Calculated properties

| formula | space group | case | theory | remark | result |
|---|---|---|---|---|---|
| GaTaO4 (gallium orthotantalate) | C2/m | - | PBEsol | doubtful | mean electron mass 1.65 electron masses |
| In2BaTe3Se | C2 | - | MACE-MPA-0 (machine-learned potential) | - | transverse speed of sound in a polycrystal 1.418 km/s; elastic Debye temperature 139.7 K |
| PtTiS2Se2 | P-3m1 | at 3 GPa | BEEF-vdW | without LO-TO splitting | top optical phonon 329 cm⁻¹ |
| CsI2Cl | R-3m | - | HSE06 | - | energy of mixing from CsCl3 and CsI3 in the R-3m structure 122.6 meV/atom |
| InZnTi4N2 | P-6m2 | - | PBEsol | - | volume 13 Å³ per atom |
| Cu2SrBa | P4/mmm | on the lattice of BaSrZn2 | PBEsol | - | resistivity at 300 K 45 μΩ cm |
| RhAgCu2 | Pmm2 | - | LDA | - | energy of formation 0.2 eV per atom |
| AlInEuGe2 | P3m1 | - | PET-OMat-S (machine-learned potential) | - | lowest optical phonon at the zone centre (negative if imaginary) 65.62 cm⁻¹ |